{"compound": "rhombohedral ordered AgCl₀.₅Br₀.₅", "space_group": "R-3m", "system": "(0001) biaxial strain ε = -1.5% (a {111} plane of the underlying cubic structure)", "method": "GGA-PBE", "cell length a [Å]": 3.993, "lattice parameter c [Å]": 20.20}
{"compound": "orthorhombic PtNiCu₂", "space_group": "Pmm2", "system": "(110)-oriented surface, 4.2-Å-thick slab", "method": "EAM (force field)", "remark": "doubtful", "surface energy γ [J/m²]": 2.09}